Formula	Space group	Case	Functional	Remark	Result
HfNi5	No. 216	-	DFT (PBE)	doubtful	mean density of states in a window of roughly ±0.4 eV centred on EF 1.083 states/eV per atom
Sb6Se2Te7	No. 12	atomically thin sheet, 1 layer	r²SCAN+D3(BJ)	-	IP 5.21 eV
TiNiGe(010)	No. 62	7.5 Å film	r2SCAN meta-GGA	-	mean distance to the closest neighbouring atom 2.380 Å; slab thickness between the outermost nuclei 6.055 Å; separation of the closest pair of atoms 2.311 Å
In2Ga2Se3Te	P1	neutral In-on-Ga antisite (next to 1 Ga and 3 Se), under +1% of biaxial strain in the (100) plane (on the ordered crystal's own axes), 32-atom cell	PBE+D3(BJ)	-	average outward breathing displacement of the defect's nearest neighbours 0.158 Å; displacement d_max of the most displaced host atom 0.167 Å
Pt2GeSi	Pmn21	(100) surface, 7.3 Å film	PET-OMat-S (machine-learned potential)	-	γ_surf 1.18 J m-2
In4GaPAs4	No. 119	-	MACE-MPA-0 (machine-learned potential)	-	bulk modulus B 57 GPa
D023 zirconium trialuminide	-	-	DFT (PBE)	-	mean density of states in a window of roughly ±0.2 eV centred on EF 0.266 states/eV per atom
tetragonal hafnium(IV) oxide	-	lanthanum-for-hafnium substitution (LaHf), under +0.75% of biaxial strain in the (001) plane, 1 in 8	r²SCAN+rVV10	-	net spin magnetisation per cell 1 Bohr magnetons; highest spin magnetic moment among all atomic sites 0.109 Bohr magnetons